Calculated properties

ωB97M-V//ωB97X-D3(BJ) run on the gas-phase reaction Ru(chd)(CO)2 + Si(OH)3(Si(OH)3) → Ru(Si(OH)3)2(chd)(CO)2, second reactant: a molecular model of an oxygen vacancy, which is an Si-Si bond; surface modeled: silica; chd: 1,3-cyclohexadiene (remark: not checked against measurements) finished: activation enthalpy at 298 K (from separated reactants, singlet path) = -22.1 kJ/mol
r2SCAN+rVV10 run on SiMe4 adsorbed on bare NiAl(110), molecular adsorption, coverage 1.08 nm⁻² finished: shortest nonbonded distance from adsorbate H to surface Ni = 2.79 Å
DFT-r2SCAN run on a-In–Ga–Zn–O with cation ratio In:Ga:Zn = 2:2:1, O atom (bonded to 1 In and 2 Ga at 1.80 to 2.14 Å), pristine structure from quench run 6 (remark: such values missed their lab check; a learned potential made the glass) finished: quadrupole coupling C_Q of ¹⁷O = 5.22 MHz, field-gradient asymmetry η = 0.37
transition-state theory on ωB97M-V//r2SCAN+rVV10 run on methylated amorphous SiO2 with 2.8 × 10¹⁴ Si-CH3/cm² and 1.4 × 10¹⁴ OH/cm² (SiOCH model), Mo(C6H6)2 adsorbed, 10 Pa gas pressure, 1.45 nm² cell (remark: not checked against measurements; a structure isn't fully relaxed; one patch of a glass that a learned potential made; the slab may have a lower form) finished: log10 of the equilibrium fractional coverage by the intact molecule, ignoring reactions (250 °C) = -5.8
DLPNO-CCSD(T)/CBS//B3LYP-D4 plus ωB97M-V/SMD solvation run on Si-O bond-breaking step in wet etching of low-k SiCOH (modeled by the Si(CH3)(OH)2-OSiH3 cluster) by aqueous OH⁻, explicit solvation by 3 further H2O, 1 mol dm⁻³ etchant, by an associative mechanism (remark: this method missed its lab check; the change with temperature is unreliable) finished: log10 of the Eyring rate per bond in s⁻¹ (80 °C, 1 mol/L of etchant) = 2.7
DFT (LDA) run on AlN (wurtzite), Mg content 25% and W content 8.33% of cation sites, zero stress, single Al32Mg12W4N48 SQS, monodomain state (remark: not checked against measurements; the gap is narrow, which makes responses unsure) finished: elastic constant C11 = 295 GPa, elastic constant C12 = 126 GPa, elastic constant C13 = 110 GPa, elastic constant C33 = 232 GPa, elastic constant C44 = 88 GPa
RPBE//rev-vdW-DF2 run on SiHF* → SiF* + H* on Mo(111) (remark: not checked against measurements) finished: reaction energy (each species adsorbed separately) = -0.41 eV
HSE06 (relaxed in HSE06) run on an O vacancy in amorphous In-Ga-Zn oxide (In:Ga:Zn = 10:1:1) (remark: a learned potential made the glass; probably too shallow; leaves out levels buried in the valence band; some of its traps are shallow in r2SCAN, and may ionise in a larger cell) finished: standard deviation over sites of the filled Kohn-Sham defect level (charge 0) = 0.35 eV
harmonic transition-state theory on rev-vdW-DF2 run on reaction Ru(tmm)(CO)3* → Ru(CO)3* + tmm* on Ru(0001) precovered with 1.9 tmm per nm², 1.59 nm² cell, tmm: trimethylenemethane (remark: this method missed its lab check on clean surfaces' barriers; DFT didn't follow the whole path; may be too fast, as any rise to the separated fragments isn't counted) finished: log10 of the forward rate constant in s⁻¹ (200 °C) = 0.8, log10 of the forward rate constant in s⁻¹ (300 °C) = 2.9, log10 of the forward rate constant in s⁻¹ (400 °C) = 4.4, log10 of the reaction probability per collision from the gas (300 °C, if the layer doesn't block it) = 0.0
LAK run on cubic CdCu2Zr [Fm-3m, #225], r2SCAN-relaxed structure finished: mean Fermi velocity = 6.07 ×10⁵ m/s
rev-vdW-DF2 run on reaction Rh(acac)* + H* → Rh* + Hacac* on Rh(211), Hacac: acetylacetone (enol), acac: acetylacetonate (remark: this method missed its lab check; the saddle is only one stage's, and another may be higher; DFT didn't follow the whole path) finished: activation barrier from the separately adsorbed reactants = 1.02 eV
DFT-HSE06 run on elemental silicon, Tc at a substitutional site (Tc_Si), most stable configuration of each charge state finished: transition level above valence band (+1/0) = 0.03 eV, pressure coefficient of the transition level's height above the valence band (+1/0) = -12 meV/GPa, pressure coefficient of the transition level's depth below the conduction band (+1/0) = -6 meV/GPa; vs measured: Si (Fd-3m): defect level below the conduction band = 0.35 eV (for Tc, donor)